DFT results

| Formula | Symmetry | System | Theory | Volume [A^3/atom] |
|---|---|---|---|---|
| Pb2CdSnTe4 | R3m | +2% uniaxial strain along [0001] | HISS | 33 |